Formula & Space group & Case & Method & Remark & Result \\
\hline
YZrAs₂ & R-3m, no. 166 & fixed YZrP₂ cell & PBEsol & - & density of states within about 0.2 eV of the Fermi energy 0.387 states/eV per atom; average Fermi velocity 6.246 10⁵ m/s \\
LuAuGe & P6₃mc, no. 186 & uniaxial strain ε = +2% along [1-100] & N12 & - & density of states within about 0.2 eV of the Fermi energy 0.177 states/eV per atom \\
ordered Ti₀.₇₅Zr₀.₂₅ & Pmm2, no. 25 & - & PBEsol & - & density of states within about 0.2 eV of the Fermi energy 1.181 states/eV per atom; average Fermi velocity 2.293 10⁵ m/s; free-carrier plasma energy averaged over all directions 3.625 eV; ρ0λ averaged over transport directions 12.82 10⁻¹⁶ Ω m² \\
W₂IrAg & Pmmm, no. 47 & - & PBEsol & - & density of states within about 0.2 eV of the Fermi energy 0.536 states/eV per atom; average Fermi velocity 4.679 10⁵ m/s; Hill-averaged shear modulus GH 137.9 GPa; Hill Young's modulus EH 356.1 GPa; free-carrier plasma energy averaged over all directions 5.548 eV; ρ0λ averaged over transport directions 10.14 10⁻¹⁶ Ω m² \\
SrPt₂Hg₃ & P6/mmm, no. 191 & sheared by +1.12% between the [0001] and [11-20] axes & HSE06 & - & density of states within about 0.2 eV of the Fermi energy 0.356 states/eV per atom; energy relative to the unstrained structure 0.332 meV/atom; shear stress τ 0.399 GPa \\
LaRhP & I41md & -2.4% uniaxial strain along [110], other dimensions held & r2SCAN & - & density of states within about 0.2 eV of the Fermi energy 0.503 states/eV per atom; energy relative to the unstrained structure 6.687 meV/atom; uniaxial normal stress (compression negative) -4.529 GPa \\
Mo3SSe3Te2 & P3m1 & on the lattice of Zr3SSe3Te2 & r2SCAN+SOC & doubtful: the run may have ended in a false, metastable or unconverged electronic or spin state & density of states within about 0.2 eV of the Fermi energy 0.789 states/eV per atom; max. atomic spin moment ms 0.196 μB; maximum magnitude of the site-projected orbital moment 0.028 μB \\
HfZrCoNi & Amm2, no. 38 & +2% biaxial (001) strain at constant perpendicular cell length & SCAN+rVV10 & - & density of states within about 0.2 eV of the Fermi energy 0.824 states/eV per atom; average Fermi velocity 2.919 10⁵ m/s \\